Computed values

Cu (Fm-3m), kink in the A step (close-packed, with a square microfacet) on the (111) surface, unreconstructed, from the vicinal (15 13 23) surface with kinks 11.4 Å apart and terraces 8.3 Å wide
functional: LDA on rescaled PBEsol geometries
remark: the same calculation in r2SCAN+rVV10 missed its lab check; not converged with the slab's thickness or the k-mesh
mean distance between thermal kinks (estimated at 25 °C for independent kinks): 86 nm
mean distance between thermal kinks (estimated at 200 °C for independent kinks): 7.9 nm